Calculated properties

| compound | space group | functional | result |
|---|---|---|---|
| monoclinic F8Pb2V | C2/m | r2SCAN+U | average electron effective mass 43.00 m₀ |
| triclinic Ag2BaGeS3Te | P1 | r2SCAN+rVV10 | effective mass m_n* for electrons 15° away from [11−1] 0.42 m₀; electron effective mass along a direction 19° from the reciprocal axis c* 0.56 m₀; effective mass m_n* for electrons 15° away from [1−10] 0.68 m₀ |
| AgRuVO6 | C2/c | r²SCAN | mean local plus induced spin moment per Ag atom 0.45 μB; mean local plus induced spin moment per Ru atom 2.29 μB |
| monoclinic IrMn3Nb2 | C2/m | r²SCAN | ρλ product along the least favorable axis 23.9 ×10⁻¹⁶ Ω m² |
| Th(NO3)2(OH)2·2H2O | C2/c | r2SCAN+rVV10 shifted to the HSE06 gap | absorption threshold for vertical transitions at α = 1 μm⁻¹ 5.71 eV; computed onset energy in excess of the band gap E_g 0.18 eV; absorption threshold for vertical transitions at α = 10 μm⁻¹ 6.14 eV; absorption coefficient at 589 nm from direct transitions 0.00 per μm; theoretical maximum power conversion efficiency of a 0.5 μm thick solar cell from direct absorption 0.0 % |
| hexagonal AuLa3Mg3Pd2 | P-62m | r²SCAN | D(E_F) 0.67 per eV per atom |
| triclinic MnFe2(PO4)2·2H2O | P-1 | r2SCAN+U | E above hull 25 meV per atom; D_calc 3.69 g/cm³ |
| AuAlTe2 | P-1 | r2SCAN with spin–orbit coupling | spin-orbit-induced spin splitting in the valence band 0.00 meV; linear-in-k valence-band spin-splitting parameter 0.00 eV Å; spin-orbit-induced spin splitting in the conduction band 0.00 meV; spin-splitting coefficient α_CB 0.00 eV Å |